According to r2SCAN+rVV10, one zirconium atom on an unsupported, defect-free monolayer of 1T-HfSe₂ (at the transition state for passing through) (remark: the spin state depends on the k-mesh) has a Hirshfeld moment of Zr of 0.54 μB and a net spin moment of 0.0 μB.